formula; symmetry; system; method; remark; result; experiment
Ni4PtFe; P2/m, #10; -; DFT-PBEsol; -; calculated VBM–CBM gap 0.00 eV; -
Pd4Se; P-421c, #114; -2% biaxial strain parallel to (001); DFT-PBEsol; -; cell volume per atom 15.2 Å^3/atom; -
Al3CuNiCo; P3m1, #156; -; DFT-r2SCAN; -; room-temperature resistivity 8.4 μΩ-cm; -
ZnCuTi; P63/mmc, #194; -; WC; -; density of electronic states g(E) within roughly 0.2 eV on either side of the Fermi level 0.670 states/eV per atom; -
Ca2RhPt3; R-3m; +2.25% shear strain between [1-100] and [0001]; WC; -; density of electronic states g(E) within roughly 0.2 eV on either side of the Fermi level 0.422 states/eV per atom; -
AgZnAu4Cd2Ba2; C222, #21; -; DFT-r2SCAN; without LO-TO splitting; highest optical phonon frequency at Γ 138 cm-1; -
Sr2NCl; R-3m; -; LAK; doubtful: it includes the strain energy of another functional's geometry; E_f -1.68 eV/atom; -
ZnSrBaN2; I4mm, #107; -; DFT-PBEsol; doubtful: two programs disagree under PBEsol; electron band mass 1.05 m₀; -
Nb2TiB6; R-3m, #166; -; HISS+SOC; -; density of electronic states g(E) within roughly 0.2 eV on either side of the Fermi level 0.199 states/eV per atom; -
Pt2MgSi; I4/mmm, #139; -; DFT-PBEsol; without LO-TO splitting; highest optical phonon frequency at Γ 331 cm-1; -
ScGaAlN3; P3m1; +1% uniaxial strain along [1-100]; OFR2; -; cell volume per atom 9.7 Å^3/atom; -
CaV2O6; C2/m; -1% uniaxial strain along [001]; vdW-DF2; -; "strain-induced change in total energy 0.321 meV per atom; uniaxial stress σ (positive in tension) -0.599 GPa"; -
ordered Sr0.75Ca0.25Se2; P2, #3; +2.4% axial strain in the [001] direction; SG4; -; lowest optical phonon frequency at Γ (imaginary shown as negative) 50.24 cm-1; -
Cd3STe2; Imm2; -3% biaxial strain in the (001) plane, other dimensions held; PET-OMAD-S+D3(BJ) (machine-learned potential); -; "strain-induced change in total energy 19.37 meV per atom; average in-plane stress (σxx + σyy)/2 (tensile > 0) -3.732 GPa"; -
Al2Pd; Fm-3m, #225; -; DFT-HSE06; -; cell volume per atom 17.1 Å^3/atom; -
Al3Sr2Ge; R-3m, #166; lattice fixed to that of Sr2Al3Sn; OFR2; -; density of electronic states g(E) within roughly 0.2 eV on either side of the Fermi level 0.446 states/eV per atom; -
V4C3; C2/m, #12; -; DFT-r2SCAN; -; room-temperature resistivity 25.2 μΩ-cm; -
InB4P3As2; Imm2, #44; -; DFT-HSE06; -; E_f -0.11 eV/atom; -
Mo2Ru3Ni; P-6m2; +6.75% shear strain between [11-20] and [1-100]; HISS; -; net spin moment 0.22 Bohr magnetons per atom; -
Mg3TiIr4; P4/mmm; -; BEEF-vdW; -; cell volume per atom 15.1 Å^3/atom; -
Mg2CdC3N6; C2/m; -; HSEsol; doubtful: it includes the strain energy of another functional's geometry; formation energy referenced to the R-3m phases of MgCN2 and CdCN2 5.345 meV per atom; -
AuIrO2; P63/mmc; on the lattice of AuAlO2; DFT-HSE06; -; lowest optical phonon frequency at Γ (imaginary shown as negative) 16.94 cm-1; -
Ba2MgS2Cl2; I4/mmm; -; DFT-r2SCAN; -; directionally averaged hole effective mass (harmonic mean) 0.804 m₀; -
CsSbCl6; R-3, #148; -1.2% biaxial strain parallel to (0001); DFT-PBEsol; -; "lowest optical phonon frequency at Γ (imaginary shown as negative) 37.84 cm-1; average high-frequency dielectric constant 3.207; polarization-averaged long-wavelength refractive index 1.791; signed birefringence (nε − nω) 0.031"; -
CuAgLa2; Fm-3m, #225; -; r2SCAN+SOC; -; cell volume per atom 26.1 Å^3/atom; -
ZnCd5S2Te4; P3m1, #156; -; PET-OMAD-S (machine-learned potential); -; lowest optical phonon frequency at Γ (imaginary shown as negative) 18.70 cm-1; -
TlCs4Cl5; I4, #79; under uniaxial strain of +2.4% in the [100] direction, other dimensions fixed; N12-SX; -; calculated VBM–CBM gap 5.29 eV; -
MnAg2; P4/nmm; -; DFT-HSE06; "not the ground state; doubtful"; lowest optical phonon frequency at Γ (imaginary shown as negative) 58.74 cm-1; -
CuAl2-type FeGe2; -; under 6 GPa pressure; PBEsol+SOC; -; "density of electronic states g(E) within roughly 0.2 eV on either side of the Fermi level 0.486 states/eV per atom; largest single-site spin moment (m_max) 1.181 μ_B; maximum magnitude of the site-projected orbital moment 0.021 μ_B"; FeGe2 (I4/mcm) at ambient pressure: ordered moment 1 μB (for Fe, 4.2 K, approximate)
SrBi2S4; R-3m; -; GAM; -; calculated VBM–CBM gap 1.39 eV; -
HfBi2CaO6; R3, #146; under 6 GPa pressure; revM11; -; calculated smallest direct gap 9.377 eV; -
ordered SnCdSe0.5Te1.5; R3m, #160; lattice fixed to that of Sn2Ge2SeTe3; r2SCAN+rVV10; -; "mean nearest-neighbor separation 3.003 angstrom; Cd-site bond length averaged over the 6 nearest neighbours 2.998 angstrom"; -